First-principles data

Within PBEsol on r2SCAN geometries, Au on Ti's site in amorphous TiB2 (mean over sites) (remark: not checked against measurements; a learned potential made the glass; some hops don't start from their lowest state; some hops differ from the host atom's; sites were chosen for an easy hop of the host's atom) is found to have a binding energy to a neighbouring Ti vacancy (positive if they attract) of 0.16 eV. Mg at an Ti site in a-Ti$_{47}$N$_{33}$O$_{20}$ (mean over sites) was studied in PBEsol on r2SCAN geometries (remark: not checked against measurements; a learned potential made the glass; sites were chosen for an easy hop of the host's atom), where its binding energy to a neighbouring Ti vacancy (positive if they attract) equals 0.12 eV and its activation energy of the vacancy hop relative to Ti's own (barrier difference less binding) equals -0.78 eV. Within PBEsol on r2SCAN geometries, Ta on Ti's site in amorphous Ti35Al15N50 (mean over sites) (remark: not checked against measurements; a learned potential made the glass; some hops don't start from their lowest state; sites were chosen for an easy hop of the host's atom) is found to have a binding energy to a neighbouring Ti vacancy (positive if they attract) of 0.12 eV.